Simulation summary

## baddeleyite (ZrO2), oxygen-site chlorine adjacent to zirconium-site niobium, charge -1, spin 1/2, on the O site with 3 Zr at a mean 2.09 Å, about C1 symmetry, nucleus: Cl with 1 Nb at 2.39 Å, 2 Zr at 2.45 to 2.61 Å and 3 O at 2.64 to 2.72 Å, part of the defect, 2.39 Å from the atom with the most spin
PBEsol on HSE06 geometries results
remark: the isotropic part lacks core polarization; in a test radical the isotropic part was over 25% off the all-electron value
isotropic hyperfine parameter A_iso of chlorine-35: 0.87 MHz
³⁵Cl dipolar hyperfine constant T (A∥ = a_iso + 2T): -0.94 MHz